First-principles data

1. barium tritelluride [No. 113]: DFT-r2SCAN mass density 5.96 g/cm^3, E_compound − E_competing phases 6 meV atom⁻¹, atomisation energy per atom 3.28 eV per atom
2. double perovskite Sr2LuBiO6, ISPIN = 1: DFT-r2SCAN computed minimum direct energy gap 2.71 eV
3. gamma-Nb4N3 [No. 139], Ge at infinite dilution: DFT-r2SCAN Ge solution enthalpy 2.45 eV, ΔH_sol(Ge) at saturation 3.13 eV, Ge-induced volume change per dopant atom 5.8 Å3
4. RbPrCdTe3 [Cmcm], (010) surface: HSE06, as a correction to r2SCAN+rVV10 (remark: 4f levels left out) HSE06 depth of the valence band maximum below the vacuum level 3.78 eV, E_vac − E_CBM (HSE06, most stable face) 1.68 eV
5. rock-salt barium oxide(100): DFT-PBEsol ionization potential (IP) 3.16 eV; vs experiment: BaO (Fm-3m): ionisation energy = 5 eV (photoemission threshold)
6. Ca3HgCo16O32 [No. 1]: r2SCAN+U mass density 4.93 g/cm^3
7. SrLa3Ru [No. 65]: DFT-r2SCAN heat of formation -0.16 eV per atom
8. MgPtIn(101) [No. 62]: r2SCAN+rVV10 (remark: perhaps lowered by a distortion) specific surface energy 1.13 J/m2